formula, space group, case, method, remark, result, experimental value
AuI4Tl, No. 12, -, PBE0, -, calculated bandgap energy 1.69 eV, -
CaGaGePd, No. 160, -, PET-MAD-S 1.6 (machine-learned potential), -, Hill shear modulus 24.93 GPa; isotropic Young's modulus in the Voigt–Reuss–Hill (VRH) scheme 66.81 GPa; c11 127.6 GPa; c12 85.70 GPa; c13 37.06 GPa; c33 85.57 GPa, -
S4SnTe, No. 2, "P-1 chemical order, 50% hetero-pairs", PET-OMat-S+D3(BJ) (machine-learned potential), -, volume 23.5 A^3/atom, -
Cd2Te7Zn5, No. 160, biaxially strained by +0.5% in the (0001) plane, r²SCAN, -, volume 30.6 A^3/atom, -
Ba3Cu2O5, No. 71, -, CHGNet 0.3.0 (machine-learned potential), -, volume 16.8 A^3/atom, -
ordered Mg0.25Cd0.75Se, No. 12, uniaxially strained by +2% along [100], PBEsol, -, volume 22.1 A^3/atom, -
C2H8N2, No. 14, under 3 GPa, HSE06+D3, -, d_max from C to its first coordination shell 1.093 angstrom; change in cell volume -13.97 %, -
ScTa5, Cm, at 1 GPa, PBEsol, -, volume 18.3 A^3/atom, -
C6HfSi2Ti3, No. 156, -, r²SCAN, -, unit cell dimension a 3.287 angstrom; cell length c 16.19 angstrom; density 4.934 g/cc; average nearest-neighbour interatomic distance 1.973 angstrom, -
Hf2Mn6B, Fm-3m, -, r²SCAN, -, heat of formation -0.11 eV atom⁻¹, -
AgAl5Cu4, No. 123, -, r²SCAN, -, density 6.006 g/cc; average nearest-neighbour interatomic distance 2.603 angstrom, -
C12H12Br2Cl2CuN2, No. 2, "+3% (001) biaxial strain, out-of-plane dimension fixed", r2SCAN+D3(BJ), -, magnetization M 0.03 Bohr magnetons per atom, -
CrMgRh2, No. 123, -, HSE06, -, bulk modulus B_0 142 GPa, -
Al2Ru3Si, No. 65, biaxially strained by +3% in the (100) plane, MACE-MPA-0 (machine-learned potential), -, E_strain 28.57 meV/atom; mean biaxial stress (tension positive) 10.63 GPa, -
AlAs4In5Sb2, No. 156, -, r2SCAN+SOC, doubtful: so small a gap may close between the k-points, calculated bandgap energy 0.04 eV, -
FeIr3, No. 63, biaxially strained by -1% in the (001) plane, HSE06, -, mean density of states in a window of roughly ±0.4 eV centred on E_F 0.483 states/eV per atom; largest local magnetic moment (spin contribution) 3.538 μB, -
TiMo3S2Te6, P3m1, at 4.5 GPa, LDA, -, calculated bandgap energy 0.00 eV, -
S2Se4Ta2Zr, No. 156, -, r2SCAN+D3(BJ), -, density 6.717 g/cc; average nearest-neighbour interatomic distance 2.588 angstrom; unit cell dimension a 3.485 angstrom; cell length c 19.59 angstrom; ⟨d⟩ from the Zr site to its 6 NNs 2.560 angstrom, -
BC2Sc2, No. 139, biaxially strained by +0.75% in the (001) plane, PBEsol, without LO-TO splitting, highest Γ-point phonon frequency 1325 cm-1, -
hexagonal ILiO3, -, -, PBEsol, without LO-TO splitting, highest Γ-point phonon frequency 777 cm-1, "highest zone-centre phonon = 848 cm⁻¹ (single crystal, E1 polar mode, Raman)"
HfZr2S3Se3, R3, "-1.5% uniaxial strain along [11-20], other dimensions held", HSE06+D3(BJ), -, calculated minimum direct energy gap 2.023 eV, -
octahydridosilsesquioxane (Si2O3H2), R-3, -, DD-RSH-CAM, -, calculated minimum direct energy gap 11.29 eV; optical transition energy (median) 17.02 eV, -
ordered Si0.5Ge0.375Sn0.125, No. 25, biaxially strained by +3% in the (010) plane, PBEsol, -, E_strain 20.33 meV/atom; mean biaxial stress (tension positive) 4.650 GPa, -
CuIn3Sb2Te2, No. 115, -, PET-OMAD-S (machine-learned potential), -, c44 26.42 GPa; Poisson's ratio ν_H in the Hill approximation 0.312; polycrystalline P-wave velocity 3.474 km/s; aggregate shear-wave velocity V_S 1.815 km/s; Debye temperature Θ_D from the average sound velocity 190.2 K, -